DFT results

Q: What does r²SCAN molecular dynamics give for the recoil ejection of Al from the surface of fluorinated α-Al2O3(0001), with 15.3 bridging F per nm² (kick along the outward normal to the Al atom, which has 6 Al-O bonds to the surface and lies 2.89 Å below the highest atom, 1.37 nm² cell at 0 K, one trajectory after a recoil of 16.96 eV, the departing fragment being the kicked atoms with any ligands that hung on them, less any that have broken away)?
A: The peak retarding force on the leaving fragment is 7.33 eV/Å and the upward displacement of the departing fragment at the peak retarding force is 2.59 Å.

Q: What does r²SCAN molecular dynamics give for the recoil ejection of H from the surface of α-cristobalite SiO2(101) with 4.9 F per nm², after adding 4.9 HF per nm² (kick along the outward normal to the H atom and not to its ligands, which has 1 H-F bond to the surface or its ligands and lies 1.16 Å below the highest atom, 1.63 nm² cell at 0 K, one trajectory after a recoil of 7.445 eV, the departing fragment being the kicked atoms with any ligands that hung on them, less any that have broken away)?
A: The peak retarding force on the leaving fragment is 0.91 eV/Å and the upward displacement of the departing fragment at the peak retarding force is 0.05 Å.

Task: estimate the r²SCAN molecular dynamics result for the recoil ejection of Zn from the surface of (10-10) surface of wurtzite ZnO, originally clean, then Cl-substituted (O replaced by 2 Cl, 1.5 per nm²) (kick along the outward normal to the Zn atom, which has 2 Zn-O and 2 Zn-Cl bonds to the surface and lies 2.85 Å below the highest atom, 1.34 nm² cell at 0 K, one trajectory after a recoil of 13.85 eV, the departing fragment being the kicked atoms with any ligands that hung on them, less any that have broken away).
Answer: peak retarding force on the leaving fragment 4.00 eV/Å and upward displacement of the departing fragment at the peak retarding force 0.71 Å